Calculated properties

InGa6As7 (Cm), Bi substituting for As (site 5 of 7), 1 in 21
functional: r2SCAN+SOC
remark: doubtful: it includes the strain energy of another functional's geometry
substitutional energy: 1.29 eV

L10 VIr, point defect Mo_{V}, 1 of 16 replaced
functional: MACE-MPA-0 (machine-learned potential)
substitutional energy: 0.53 eV

Ca2RuIr3Si4 (P-4m2), point defect Y_{Ca}, 1 of 8 replaced
functional: PET-MAD-S 1.6 (machine-learned potential)
substitutional energy: -0.92 eV

Cu2SnTe3 (Cm), point defect I_{Te} (next to 3 Cu and 1 Sn), 1 of 15 replaced
functional: mBEEF
remark: doubtful: it includes the strain energy of another functional's geometry
substitutional energy: 0.43 eV

Sr3Ta2O7 (I4/mmm), vanadium substituting for Ta, 1 of 4 replaced
functional: r2SCAN
substitutional energy: -1.60 eV

GaAlNP (Cm), point defect Te_{P} (site 2 of 3), 1 of 9 replaced
functional: r2SCAN+D3(BJ)-ATM
substitutional energy: 2.42 eV

In2GaSe3 (C2/m), point defect Si_{Ga}, 1 of 6 replaced
functional: r2SCAN+D3(BJ)
substitutional energy: 1.87 eV

15R-silicon carbide (R3m), point defect Se_{Si} (site 3 of 5), 1 of 35 replaced
functional: SevenNet-0+D3(BJ) (machine-learned potential)
substitutional energy: 3.55 eV

FeAl6Si2 (P-62m), Ga substituting for Si, 1 in 6
functional: OFR2
remark: doubtful: it includes the strain energy of another functional's geometry
substitutional energy: 0.00 eV

montroydite (mercuric oxide), point defect Bi_{Hg}, 1 of 16 replaced
functional: rVV10
substitutional energy: -1.11 eV

Ti2Rh (I4/mmm), point defect Lu_{Ti}, 1 of 18 replaced
functional: PBEsol
substitutional energy: 1.06 eV

Cu2CoSnS4 (I-42m), Pb substituting for Cu, 1 in 8
functional: PBEsol
substitutional energy: 1.20 eV

Y2Rh3Cu (R-3m), point defect Au_{Cu}, 1 of 4 replaced
functional: optPBE-vdW
remark: doubtful: it includes the strain energy of another functional's geometry
substitutional energy: -0.27 eV

Hf2PdCu2 (P4/mbm), point defect Cd_{Pd}, 1 of 6 replaced
functional: PBEsol
substitutional energy: 0.88 eV

mercury tungstate (C2/c), point defect Zn_{Hg}, 1 of 4 replaced
functional: LDA
remark: doubtful: it includes the strain energy of another functional's geometry
substitutional energy: -1.77 eV

YC3O6H3 (R3m), point defect Br_{O} (2-fold site), 1 of 12 replaced
functional: r2SCAN
substitutional energy: 5.11 eV

Sr2Pd5Au5 (Pmmm), Ca substituting for Sr (next to 6 Au and 12 Pd), 1 in 4
functional: r2SCAN+SOC
remark: doubtful: it includes the strain energy of another functional's geometry
substitutional energy: 0.24 eV

SrPb3S4 (Cmmm), P substituting for S (next to 5 Pb and 1 Sr), 1 in 16
functional: PBEsol
substitutional energy: 2.07 eV

GaAl3As4 (I-42m), point defect Zn_{Al} (site 1 of 2), 1 of 15 replaced
functional: BLYP
remark: doubtful: it includes the strain energy of another functional's geometry
substitutional energy: 1.64 eV

β-molybdenum diboride (R-3m), point defect Zr_{Mo}, 1 of 8 replaced
functional: AM05
remark: doubtful: it includes the strain energy of another functional's geometry
substitutional energy: -0.42 eV

AgCuSb (P4/nmm), point defect As_{Sb}, 1 of 8 replaced
functional: PBEsol
substitutional energy: 0.17 eV

α-iron disilicide, point defect Ca_{Fe}, 1 of 8 replaced
functional: MACE-MPA-0 (machine-learned potential)
substitutional energy: 4.61 eV

Pt3In2 (P63/mmc), point defect Ru_{In} (site 3 of 3), 1 of 16 replaced
functional: r2SCAN+D3(BJ)-ATM
remark: doubtful: it includes the strain energy of another functional's geometry
substitutional energy: 2.93 eV

Zr2NiAl8 (P4/mmm), point defect Co_{Ni}, 1 of 4 replaced
functional: SevenNet-l3i5 (machine-learned potential)
substitutional energy: 0.03 eV

Ba2TaRuO6 (P4/mmm), P substituting for O (next to 2 Ta), 1 in 24
functional: PBEsol
substitutional energy: 7.85 eV

LaCuO3 (Ama2), point defect Ba_{La}, 1 of 6 replaced
functional: r2SCAN
remark: doubtful: it includes the strain energy of another functional's geometry
substitutional energy: 4.72 eV

Be3CdZn2Te6 (P3m1), point defect Cl_{Te} (site 2 of 6), 1 of 24 replaced
functional: HSE06
remark: doubtful: it includes the strain energy of another functional's geometry
substitutional energy: 1.04 eV

Ag2HgSnS2Te2 (Fmm2), point defect Pb_{Ag}, 1 of 8 replaced
functional: HSE06
remark: doubtful: it includes the strain energy of another functional's geometry
substitutional energy: 0.67 eV

D022 NbPd3, point defect Si_{Pd} (site 2 of 2), 1 of 27 replaced
functional: PBEsol
substitutional energy: 0.32 eV

Zr4VCN4 (Cm), point defect Ti_{Zr} (site 4 of 4), 1 of 12 replaced
functional: HSE06
substitutional energy: 0.31 eV

indium arsenide, point defect Sb_{In}, 1 of 16 replaced
functional: vdW-DF3-opt1
remark: doubtful: it includes the strain energy of another functional's geometry
substitutional energy: 1.62 eV

In6Se3S5 (R3m), Cd substituting for In (next to 4 S), 1 in 12
functional: r2SCAN+SOC
remark: doubtful: it includes the strain energy of another functional's geometry
substitutional energy: -0.84 eV